[RPBE + Boltzmann transport] L21 ScNi2In (remark: the same calculation in r2SCAN missed its lab check): electron mean free path λ at 295 K, from the ρλ product and the phonon-limited resistivity = 6.25 nm, current-weighted electron MFP at 295 K = 6.78 nm
[RPBE + Boltzmann transport] CaCu5-type SrCu5 (remark: the same calculation in r2SCAN missed its lab check): electron mean free path λ along a at 295 K, from the ρλ product and the phonon-limited resistivity = 11.6 nm, EMFP at 295 K, ∥ c (ρλ product / phonon-limited resistivity) = 12.7 nm, current-weighted average electronic mean free path in the a direction at 295 K = 13.9 nm, current-weighted electron mean free path along the c axis at 295 K = 13.1 nm
[PBEsol + Boltzmann transport] Pt7Cu (Fm-3m) (remark: the same calculation in r2SCAN missed its lab check): electron mean free path λ at 295 K, from the ρλ product and the phonon-limited resistivity = 6.02 nm, current-weighted electron MFP at 295 K = 7.40 nm
[r²SCAN + Boltzmann transport] ZrNi2Si2 (I4/mmm, No. 139) (remark: this method missed its lab check): electron mean free path λ along a at 295 K, from the ρλ product and the phonon-limited resistivity = 7.38 nm, EMFP at 295 K, ∥ c (ρλ product / phonon-limited resistivity) = 8.40 nm, current-weighted average electronic mean free path in the a direction at 295 K = 8.40 nm, current-weighted electron mean free path along the c axis at 295 K = 9.27 nm
[RPBE + Boltzmann transport] rock-salt TiC (remark: the same calculation in r2SCAN missed its lab check): electron mean free path λ at 295 K, from the ρλ product and the phonon-limited resistivity = 17.2 nm, current-weighted electron MFP at 295 K = 19.8 nm
[PBEsol + Boltzmann transport] ScNi (Pm-3m, No. 221) (remark: the same calculation in r2SCAN missed its lab check): electron mean free path λ at 295 K, from the ρλ product and the phonon-limited resistivity = 8.70 nm, current-weighted electron MFP at 295 K = 8.95 nm
[r²SCAN + Boltzmann transport] Al6Re (Cmcm) (remark: this method missed its lab check): electron mean free path λ along a at 295 K, from the ρλ product and the phonon-limited resistivity = 6.27 nm, electron mean free path λ along b at 295 K, from the ρλ product and the phonon-limited resistivity = 6.53 nm, EMFP at 295 K, ∥ c (ρλ product / phonon-limited resistivity) = 5.02 nm, current-weighted average electronic mean free path in the a direction at 295 K = 6.87 nm, current-weighted average electronic mean free path in the b direction at 295 K = 7.44 nm, current-weighted electron mean free path along the c axis at 295 K = 5.91 nm
[r²SCAN + spin-orbit coupling + Boltzmann transport] WRh3 (P63/mmc, No. 194) (remark: the same calculation in r2SCAN missed its lab check): electron mean free path λ along a at 295 K, from the ρλ product and the phonon-limited resistivity = 4.88 nm, EMFP at 295 K, ∥ c (ρλ product / phonon-limited resistivity) = 4.21 nm, current-weighted average electronic mean free path in the a direction at 295 K = 6.65 nm, current-weighted electron mean free path along the c axis at 295 K = 5.60 nm
[RPBE + Boltzmann transport] epsilon-Ti2N (P42/mnm, No. 136) (remark: the same calculation in r2SCAN missed its lab check): electron mean free path λ along a at 295 K, from the ρλ product and the phonon-limited resistivity = 5.29 nm, EMFP at 295 K, ∥ c (ρλ product / phonon-limited resistivity) = 5.44 nm, current-weighted average electronic mean free path in the a direction at 295 K = 5.62 nm, current-weighted electron mean free path along the c axis at 295 K = 5.78 nm
[PBEsol + Boltzmann transport] Cd3In (Pm-3m, No. 221) (remark: the same calculation in r2SCAN missed its lab check; the lattice has imaginary phonons at 295 K in one or more functionals): electron mean free path λ at 295 K, from the ρλ product and the phonon-limited resistivity = 10.6 nm, current-weighted electron MFP at 295 K = 10.9 nm
[r²SCAN + spin-orbit coupling + Boltzmann transport] Y2Rh3Ge (R-3m, No. 166) (remark: the same calculation in r2SCAN missed its lab check): electron mean free path λ along a at 295 K, from the ρλ product and the phonon-limited resistivity = 4.90 nm, EMFP at 295 K, ∥ c (ρλ product / phonon-limited resistivity) = 4.92 nm, current-weighted average electronic mean free path in the a direction at 295 K = 5.78 nm, current-weighted electron mean free path along the c axis at 295 K = 5.26 nm
[PBEsol + Boltzmann transport] L10 PdCd (remark: the same calculation in r2SCAN missed its lab check): electron mean free path λ along a at 295 K, from the ρλ product and the phonon-limited resistivity = 35.9 nm, EMFP at 295 K, ∥ c (ρλ product / phonon-limited resistivity) = 39.7 nm, current-weighted average electronic mean free path in the a direction at 295 K = 38.8 nm, current-weighted electron mean free path along the c axis at 295 K = 40.9 nm
[PBEsol + Boltzmann transport] LaNi2Si (R-3m, No. 166) (remark: the same calculation in r2SCAN missed its lab check): electron mean free path λ along a at 295 K, from the ρλ product and the phonon-limited resistivity = 6.07 nm, EMFP at 295 K, ∥ c (ρλ product / phonon-limited resistivity) = 4.73 nm, current-weighted average electronic mean free path in the a direction at 295 K = 6.88 nm, current-weighted electron mean free path along the c axis at 295 K = 5.47 nm
[PBEsol + Boltzmann transport] α-Al3Y (remark: the same calculation in r2SCAN missed its lab check): electron mean free path λ along a at 295 K, from the ρλ product and the phonon-limited resistivity = 9.45 nm, EMFP at 295 K, ∥ c (ρλ product / phonon-limited resistivity) = 9.53 nm, current-weighted average electronic mean free path in the a direction at 295 K = 10.3 nm, current-weighted electron mean free path along the c axis at 295 K = 10.4 nm
[RPBE + Boltzmann transport] HfNi2Si2 (I4/mmm, No. 139) (remark: the same calculation in r2SCAN missed its lab check): electron mean free path λ along a at 295 K, from the ρλ product and the phonon-limited resistivity = 7.29 nm, EMFP at 295 K, ∥ c (ρλ product / phonon-limited resistivity) = 8.12 nm, current-weighted average electronic mean free path in the a direction at 295 K = 8.15 nm, current-weighted electron mean free path along the c axis at 295 K = 8.86 nm
[r²SCAN + Boltzmann transport] α-LiBi (remark: this method missed its lab check): electron mean free path λ along a at 295 K, from the ρλ product and the phonon-limited resistivity = 8.72 nm, EMFP at 295 K, ∥ c (ρλ product / phonon-limited resistivity) = 6.88 nm, current-weighted average electronic mean free path in the a direction at 295 K = 8.75 nm, current-weighted electron mean free path along the c axis at 295 K = 7.82 nm
[PBEsol + Boltzmann transport] SrPd5 (P6/mmm, No. 191) (remark: the same calculation in r2SCAN missed its lab check): electron mean free path λ along a at 295 K, from the ρλ product and the phonon-limited resistivity = 6.16 nm, EMFP at 295 K, ∥ c (ρλ product / phonon-limited resistivity) = 4.69 nm, current-weighted average electronic mean free path in the a direction at 295 K = 7.33 nm, current-weighted electron mean free path along the c axis at 295 K = 5.21 nm
[r²SCAN + spin-orbit coupling + Boltzmann transport] LiPt7 (Fm-3m, No. 225) (remark: the same calculation in r2SCAN missed its lab check): electron mean free path λ at 295 K, from the ρλ product and the phonon-limited resistivity = 4.19 nm, current-weighted electron MFP at 295 K = 5.02 nm
[RPBE + Boltzmann transport] Pt2CdZn (P4/mmm, No. 123) (remark: the same calculation in r2SCAN missed its lab check): electron mean free path λ along a at 295 K, from the ρλ product and the phonon-limited resistivity = 28.7 nm, EMFP at 295 K, ∥ c (ρλ product / phonon-limited resistivity) = 31.7 nm, current-weighted average electronic mean free path in the a direction at 295 K = 31.0 nm, current-weighted electron mean free path along the c axis at 295 K = 33.2 nm
[RPBE + Boltzmann transport] L12 Al3Lu (Pm-3m) (remark: the same calculation in r2SCAN missed its lab check): electron mean free path λ at 295 K, from the ρλ product and the phonon-limited resistivity = 13.7 nm, current-weighted electron MFP at 295 K = 15.0 nm
[PBEsol + Boltzmann transport] TiNi2Cu (Pmmn, No. 59), cell chosen so that a < b (remark: the same calculation in r2SCAN missed its lab check): electron mean free path λ along a at 295 K, from the ρλ product and the phonon-limited resistivity = 8.68 nm, electron mean free path λ along b at 295 K, from the ρλ product and the phonon-limited resistivity = 8.25 nm, EMFP at 295 K, ∥ c (ρλ product / phonon-limited resistivity) = 7.97 nm, current-weighted average electronic mean free path in the a direction at 295 K = 9.60 nm, current-weighted average electronic mean free path in the b direction at 295 K = 9.48 nm, current-weighted electron mean free path along the c axis at 295 K = 9.09 nm
[r²SCAN + Boltzmann transport] PtAg3 (Pm-3m) (remark: this method missed its lab check): electron mean free path λ at 295 K, from the ρλ product and the phonon-limited resistivity = 40.7 nm, current-weighted electron MFP at 295 K = 43.9 nm
[RPBE + Boltzmann transport] cubic RhSi (P213, No. 198) (remark: the same calculation in r2SCAN missed its lab check): electron mean free path λ at 295 K, from the ρλ product and the phonon-limited resistivity = 10.3 nm, current-weighted electron MFP at 295 K = 14.5 nm
[PBEsol + Boltzmann transport] CrB-type ZrAl (Cmcm) (remark: the same calculation in r2SCAN missed its lab check): electron mean free path λ along a at 295 K, from the ρλ product and the phonon-limited resistivity = 3.57 nm, electron mean free path λ along b at 295 K, from the ρλ product and the phonon-limited resistivity = 3.90 nm, EMFP at 295 K, ∥ c (ρλ product / phonon-limited resistivity) = 4.46 nm, current-weighted average electronic mean free path in the a direction at 295 K = 4.27 nm, current-weighted average electronic mean free path in the b direction at 295 K = 4.03 nm, current-weighted electron mean free path along the c axis at 295 K = 4.82 nm